{"formula": "Fe2Pt2Ni5", "case": "(100) film, about 12 Å thick (on the ordered crystal's own axes), with Mn for the outermost Ni", "xc": "HISS", "theoretical bandgap [eV]": 0.00}
{"formula": "AgRu2Y4(0001) slab", "sg": "R-3m", "case": "7.7 Å thick layer", "xc": "DFT-HSE06", "theoretical bandgap [eV]": 0.00}
{"formula": "Cu2GdIn", "case": "(110) film, film thickness ~9 Å", "xc": "DFT-HSE06", "theoretical bandgap [eV]": 0.00}
{"formula": "S4SnTi(110) slab", "sg": "Imma", "case": "7.5 Å thick layer", "xc": "DFT-HSE06", "theoretical bandgap [eV]": 1.44}